{"compound": "Bi1 Nb1 O6 Sr2", "space_group": "R3, No. 146", "method": "DFT-PBEsol", "50th-percentile optical transition energy [eV]": 6.122}
{"compound": "CdAl4P4S", "space_group": "Cm", "method": "hybrid DFT (HSE06)", "50th-percentile optical transition energy [eV]": 5.810}
{"compound": "Tl3AgH4", "space_group": "Imm2", "method": "LAK", "50th-percentile optical transition energy [eV]": 3.412}
{"compound": "ilmenite-type magnesium metagermanate", "method": "LAK", "50th-percentile optical transition energy [eV]": 12.24}
{"compound": "H1 Mg2 N1", "space_group": "Fd3̄m, No. 227", "method": "DFT-PBEsol", "50th-percentile optical transition energy [eV]": 5.142}
{"compound": "Cs1 K1 Li2 Se4 Ti1", "space_group": "P2, No. 3", "method": "hybrid DFT (HSE06)", "50th-percentile optical transition energy [eV]": 6.603, "mixing energy relative to K₂Li₂TiSe₄ and Cs₂Li₂TiSe₄ in the C222 structure [meV/atom]": 1.915}
{"compound": "Zn2SnS4", "space_group": "P-42m", "method": "HSEsol", "50th-percentile optical transition energy [eV]": 7.001}
{"compound": "S2 Se5 Te1 Zn8", "space_group": "Pm, No. 6", "method": "hybrid DFT (HSE06)", "50th-percentile optical transition energy [eV]": 6.574}
{"compound": "cubic BaSnO3", "space_group": "Pm-3m", "method": "DFT-PBEsol", "50th-percentile optical transition energy [eV]": 8.082}
{"compound": "Ag1 Cu1 Li10 O8", "space_group": "C2/m, No. 12", "method": "TASK", "50th-percentile optical transition energy [eV]": 4.617}
{"compound": "As1 B2 P1", "space_group": "P4̄m2, No. 115", "method": "QSGW", "50th-percentile optical transition energy [eV]": 6.838}
{"compound": "HgZn4STe4", "space_group": "F222", "method": "CAM-B3LYP", "50th-percentile optical transition energy [eV]": 8.300}
{"compound": "silver tetracyanoborate", "space_group": "P4̄3m, No. 215", "method": "GW (G0W0@r²SCAN)", "50th-percentile optical transition energy [eV]": 11.44}
{"compound": "silver thiogallate", "space_group": "I4/mcm, No. 140", "method": "SCAN", "50th-percentile optical transition energy [eV]": 5.614}
{"compound": "Cr2 In3 O12 Sc1", "space_group": "Amm2, No. 38", "method": "DFT-PBEsol", "50th-percentile optical transition energy [eV]": 5.302, "mixing energy relative to In₂CrO₆ and Sc₂CrO₆ in the I4̄2m structure [meV/atom]": 9.095}
{"compound": "Ga1 In1 S3", "space_group": "Cmc2₁, No. 36", "method": "BEEF-vdW", "50th-percentile optical transition energy [eV]": 5.378}